Calculated properties

Task: estimate the DFT (r2SCAN) result for the Sr3CoNbO7 (010) surface (space group No. 41).
Answer: ionization potential (IP) 4.7 eV

Task: estimate the AMSET (on r2SCAN's bands) result for chalcopyrite ZnSiAs2.
Answer: μe in the photovoltaic cell 517.4 cm² V⁻¹ s⁻¹ and hole drift mobility in the PV cell 524.6 cm² V⁻¹ s⁻¹

Q: What does r2SCAN+DMFT at 600 K with a fixed double counting, paramagnetic give for Fe7Ge (space group No. 123) (double counting: fixed, bands: r2scan, kelvin: 600)?
A: The paramagnetic DMFT band gap is 0.0 eV, the DMFT long-time local moment along one axis in the paramagnetic state, maximum over sites is 2.10 Bohr magnetons and the largest DMFT instantaneous local moment m_inst along the spin quantisation axis is 2.50 Bohr magnetons.

Q: What does derived from G₀W₀@HSE06 give for Ba2Ta2O7 (space group Cmcm)?
A: The band gap increase from HSE06 to G0W0 is 0.87 eV.

Q: What does AFQMC on cohesion (against r2SCAN+rVV10) give for Cs2NaSb (space group No. 63)?
A: The change in cohesive energy on going from DFT to auxiliary-field QMC is -0.08 eV atom⁻¹.

Task: estimate the DFT (r2SCAN) result for Mg2GeSiP4 (space group I-4).
Answer: total magnetic moment per atom 0.0 μ_B/atom

Q: What does r2SCAN+U give for CrMoF6 (space group No. 148)?
A: The crystal density is 4.23 g/cc and the E_compound − E_competing phases is -6 meV/atom.

Task: estimate the r2SCAN+U result for MnP4O11 (space group P21/c).
Answer: ΔEf -2.4 eV atom⁻¹

Q: What does DFT (r2SCAN) give for CaTi2SnO6 (space group No. 38)?
A: The total magnetic moment per atom is 0.0 μ_B/atom.

Task: estimate the AMSET (on r2SCAN's bands) result for CdAlSbTe (space group No. 160) (light: lamp, lifetime: 1, gap: G0W0, bands: semilocal).
Answer: μe in the photovoltaic cell 1175.7 cm² V⁻¹ s⁻¹ and hole drift mobility in the PV cell 152.7 cm² V⁻¹ s⁻¹

Experiment gives Li(NH3)BH4 (Pnma) a density of 0.673 g/cm³ (powder).
Q: What does r2SCAN+rVV10 give for Li(NH3)BH4 (space group No. 19)?
A: The crystal density is 0.74 g/cc, the E_compound − E_competing phases is -14 meV/atom and the cohesive energy of the solid is 3.30 eV atom⁻¹.

Q: What does DFT (r2SCAN) give for Ti2TlC MAX phase?
A: The total magnetic moment per atom is 0.0 μ_B/atom.